Simulation summary

Ruddlesden-Popper K3Zn2F7 was studied in r²SCAN+D3(BJ)-ATM (remark: without LO-TO splitting), where its highest zone-center phonon equals 444 cm⁻¹.